First-principles data

* Hf₀.₅Zr₀.₅O₂ doped with 12.5% Mo (cation-site basis) in the polar orthorhombic Pca2_1 phase, with 6.25% cation vacancies (cation-site basis) as charge compensation, fully relaxed, one Zr₁₄Hf₁₂Mo₄O₆₄ special quasirandom structure (SQS), single-domain, x_1 along the long axis and x_3 along P, with P referenced to fluorite: r2SCAN meta-GGA (remark: not checked against measurements; the polar phase is strongly distorted; uncertain, as one strain is very soft) piezoelectric constant d31 -33.5 pm/V, piezoelectric constant d32 7.5 pm/V, piezoelectric constant d15 -112.4 pm/V, piezoelectric constant d24 16.3 pm/V
* wurtzite GaN:Hf with 18.8% cation-site substitution and 6.25% of cation sites vacant for charge compensation, 0 GPa, Ga₃₆Hf₉N₄₈ quasirandom supercell, single configuration, one polar domain: DFT-LDA (remark: the same calculation in r2SCAN+rVV10 missed its lab check) piezoelectric constant d31 -4.1 pm/V, piezoelectric constant d15 -4.2 pm/V
* Al,Ta-codoped polar orthorhombic Hf₀.₅Zr₀.₅O₂ (Pca2₁) with 12.5% Al and 12.5% Ta on the cation sites, fully relaxed, one Hf₁₂Zr₁₂Al₄Ta₄O₆₄ special quasirandom structure (SQS), single-domain, x_1 along the long axis and x_3 along P, with P referenced to fluorite: r²SCAN+rVV10 (remark: not checked against measurements; uncertain, as one strain is very soft) piezoelectric constant d31 -14.8 pm/V, piezoelectric constant d32 -1.0 pm/V, piezoelectric constant d15 -11.1 pm/V, piezoelectric constant d24 4.6 pm/V
* Pca2_1 ZrO₂:Ge with 6.25% Ge on the cation sublattice and 3.12% uncompensated O vacancies on the O sublattice, fully relaxed, one Zr₃₀Ge₂O₆₂ special quasirandom structure (SQS), single-domain, x_1 along the long axis and x_3 along P, with P referenced to fluorite: r²SCAN+rVV10 (remark: not checked against measurements) piezoelectric constant d31 -4.1 pm/V, piezoelectric constant d32 -4.2 pm/V, piezoelectric constant d15 -6.6 pm/V, piezoelectric constant d24 8.2 pm/V